With vdW-DF2, we obtain for AlMe2Cl adsorbed on bare Nb(110) (coverage 0.81 per nm², intact) (remark: at best metastable, as a reacted form is lower in r2SCAN+rVV10) a shortest bond from adsorbate Cl to surface Nb of 2.58 Å.